- In5Nb11O30 (space group R3m, No. 160): r2SCAN theoretical least direct gap 1.05 eV
- Ba4Sr4PbFe4Sn2O16Cl6 (space group P-4m2, No. 115), (001) facet: r2SCAN+U surface energy 0.06 J/m²